Simulation summary

HgB₂GeO₆ in R3̄ / HSE / computed band gap: 3.91 eV
SrB₂PtO₆ in R3̄, -2.4% biaxial strain in the (0001) plane / HSE / unit cell dimension a: 4.739 Å / unit-cell parameter c: 17.43 Å / crystallographic density Dx: 5.882 g/cm^3 / average nearest-neighbor distance: 1.543 Å / minimum distance from Pt to its nearest neighbors: 1.989 Å / maximum first-shell bond length around platinum: 1.989 Å
Ni2In-type MnNiSi, at 1.5 GPa / HSE / net magnetization: 1.33 μ_B/atom [experiment: MnNiSi (Pnma) at ambient pressure: saturation moment per atom = 0.773 μB (300 K, at 20 kOe)]
BaTa₂As₂O₁₁ in R3̄m / r²SCAN / electron effective mass m*: 0.68 m₀
AuIn₃As₂S₂ in P4̄m2 / DFT-LDA / ΔEf: -0.26 eV per atom
Hf₂AuNiCu₂In₂ in P4̄m2 / HSE12s+SOC / near-Fermi-level density of states (DOS, window half-width ≈ 0.2 eV): 0.185 states/eV per atom
LaOsAl4 in Pmma, -1.2% biaxial strain in the (010) plane / BEEF-vdW / volume per atom: 19.2 Å3/atom
RuIn3 in P42/mnm, -2.4% uniaxial strain along [100] / GGA-PBEsol / strain energy Es: 4.953 meV per atom / uniaxial stress (tension positive): -2.929 GPa
SiGe₄ in R3̄m, at 1.5 GPa / HSE / volume per atom: 21.9 Å3/atom
Mg2Cd2S3Se in Cmm2 / MACE-MPA-0 (machine-learned potential) / bulk modulus B: 50 GPa
ZnGeSe in P3m1 / rev-vdW-DF2 / near-Fermi-level density of states (DOS, window half-width ≈ 0.2 eV): 0.336 states/eV per atom / Fermi-surface average of vF: 7.601 10⁵ m/s
Cu3IrAl8 in Pm-3m / DFT-LDA / near-Fermi-level density of states (DOS, window half-width ≈ 0.4 eV): 0.393 states/eV per atom
cubic cobalt monoxide in Fm3̄m, +1.6% biaxial strain in the (110) plane / rigid-ion Morse (force field) (remark: not the ground state) / strain energy Es: 4.811 meV per atom / average of the two in-plane principal stresses (tension taken as positive): 4.941 GPa
hcp argon in P6₃/mmc / rVV10 (remark: doubtful) / reciprocal of the direction-averaged inverse hole effective mass: 2.491 m₀
AuBiO2 in P63/mmc / HSE (remark: doubtful: it includes the strain energy of another functional's geometry) / ΔEf: -0.64 eV per atom
Rb2K2HgP2 in R-3m / BEEF-vdW / single-crystal elastic constant C13: 6.16 GPa / single-crystal elastic constant C33: 37.30 GPa / single-crystal elastic constant C44: 5.67 GPa / Voigt-Reuss-Hill Poisson ratio ν_VRH: 0.279 / longitudinal wave velocity of the polycrystalline aggregate: 2.865 km s⁻¹ / isotropic aggregate VS: 1.585 km s⁻¹
BeZnGe₂N₄ in Ama2 / WC (remark: doubtful: it includes the strain energy of another functional's geometry) / ΔE relative to the I4̄ configuration: 65.66 meV per atom
Hf₂S₂TeSe in Pmc2₁ / r2SCAN+D3(BJ) (remark: doubtful) / volume per atom: 25.7 Å3/atom
MgGa₆Al intermetallic in P4/mmm / AM05 (remark: doubtful: it includes the strain energy of another functional's geometry) / ΔEf: -0.04 eV per atom
PtCuGaCd in F-43m / vdW-DF2 / near-Fermi-level density of states (DOS, window half-width ≈ 0.2 eV): 0.308 states/eV per atom / Fermi-surface average of vF: 10.62 10⁵ m/s
HfZrSTeSe2 in Pm, -2.25% biaxial strain in the (100) plane, other dimensions held / rev-vdW-DF2 / near-Fermi-level density of states (DOS, window half-width ≈ 0.2 eV): 0.195 states/eV per atom / strain energy Es: 10.39 meV per atom / average of the two in-plane principal stresses (tension taken as positive): -2.769 GPa
C₂Cl₃N in Cmc2₁, at 3 GPa / DFT-LDA / volume per atom: 15.9 Å3/atom
V₄AgAuS₈ (vanadium silver gold sulfide) in Cm, at 3 GPa / DFT-LDA / near-Fermi-level density of states (DOS, window half-width ≈ 0.4 eV): 0.578 states/eV per atom
Pt₄Cd₃Al intermetallic in I4/mmm, on the lattice of Pt4Zn3Al / SevenNet-0 (machine-learned potential) / single-crystal elastic constant C44: 102.3 GPa / Voigt-Reuss-Hill Poisson ratio ν_VRH: 0.408 / longitudinal wave velocity of the polycrystalline aggregate: 4.663 km s⁻¹ / isotropic aggregate VS: 1.842 km s⁻¹ / Debye temperature from elastic constants: 253.2 K
Ni₃In₂ intermetallic in P3̄m1 / PBEsol+DMFT / largest local d moment surviving at long times in the paramagnet: 0.327 Bohr magnetons / maximum equal-time d-shell moment: 1.030 Bohr magnetons / mass enhancement m*/m: 1.704
Ni₄Ag₅Cu intermetallic in P4/mmm / MACE-MPA-0 (machine-learned potential) (remark: without LO-TO splitting) / highest-frequency Γ mode without LO–TO splitting: 200 1/cm
AuIn₂ intermetallic in Pnma, -1% biaxial strain in the (010) plane / r²SCAN / maximum first-shell bond length around indium: 3.574 Å / lattice strain perpendicular to the (010) planes: 1.294 %
RhZn7 in Fm-3m / RPA@r2SCAN (remark: doubtful: it includes the strain energy of another functional's geometry) / ΔEf: -0.19 eV per atom
C₁₁H₁₇NO₃ in P1, at 4 GPa / HSE06+BSE / binding energy of the first direct exciton: 1.622 eV / lowest dipole-allowed exciton energy: 4.261 eV / n(589 nm) with excitonic effects: 1.823
TiPtSe₂Te₂ in Cm / PET-OMat-S (machine-learned potential) (remark: doubtful: it includes the strain energy of another functional's geometry) / ΔEf: -0.65 eV per atom
La₂PdNiBi₂ intermetallic in P6̄m2, on the lattice of La2PdNiSb2 / HSE / computed band gap: 0.00 eV
ZrTiCo₂ intermetallic in Fm3̄m / GGA-PBEsol / ΔEf: -0.32 eV per atom